Calculations on Ca2CdCuGa6 (space group C222, #21) with HSE yield a D(E) averaged from about 0.4 eV below to about 0.4 eV above E_F of 0.223 states/eV per atom, an ω_max(Γ) of the simulation cell of 245.0 cm^-1 and a mixing energy relative to CaCdGa3 and CaCuGa3 in the I-4m2 structure of -8.753 meV/atom.

With GGA-PBEsol, we obtain for HfTiSi (space group I4/mmm) a lowest optical phonon frequency at Γ (imaginary shown as negative) of 106.1 cm^-1.

Calculations on CsPbSb (space group P3m1) with r2SCAN+rVV10 yield an average volume per atom of 42.4 Å^3/atom.

With r2SCAN+D3(BJ), we obtain for PoGa2Se4 (space group I4/m, #87) an enthalpy of formation of -0.55 eV atom⁻¹.